Simulation summary

When Ca8P5Br (I-4, No. 82) is calculated with r²SCAN, the mean Bader atomic volume of calcium is 14.4 Å3, the mean Bader atomic volume of phosphorus is 37.9 Å3 and the mean Bader atomic volume of bromine is 34.6 Å3.

When barium tin sulfide (Ba6Sn7S20) (C2/c, No. 15) is calculated with HSE, the calculated VBM–CBM gap is 2.57 eV.

When aluminum tin sulfide (Al4SnS7) (Pmn2_1, No. 31) is calculated with r²SCAN, the ΔHf is -1.13 eV/atom.

We ran r²SCAN on potassium beryllium arsenide (K2Be5As4) (Cmcm, No. 63) and found that its calculated VBM–CBM gap is 1.56 eV.

We ran HSE on C16H15AgN4O3S (P-1, No. 2) and found that its calculated Eg^dir is 3.44 eV and its calculated fundamental gap including spin–orbit effects is 3.35 eV.

We ran r2SCAN+U on MgNiCrO(PO4)2 (Pnma, No. 62) and found that its magnetic moment at the Ni site is 1.71 Bohr magnetons and its magnetic moment at the Cr site is -1.64 Bohr magnetons.

We ran r2SCAN+U+rVV10 on VSbF2 (C2/m, No. 12) and found that its free-carrier plasma frequency is 6.36 eV, its r.m.s. Fermi speed is 11.0 ×10⁵ m/s, its ρλ is 15.3 ×10⁻¹⁶ Ω m², its max. plasma freq. is 7.84 eV and its figure of merit ρλ along the optimal transport axis is 9.92 ×10⁻¹⁶ Ω m².

When the Sc-Pd-In-Sn compound Sc3Pd3In2Sn (Amm2, No. 38) is calculated with r²SCAN, the mean Bader effective charge QB of Sc is 1.58 e, the mean Bader effective charge QB of Pd is -1.35 e, the mean Bader effective charge QB of In is -0.21 e and the mean Bader effective charge QB of Sn is -0.25 e.